Compound, Symmetry, Functional, Atomic volume [A^3/atom]
NaLi3Au2In2, P-4m2, PBEsol, 17.8
orthorhombic Ba3NaSiSb, Pmn21, r²SCAN+rVV10, 36.6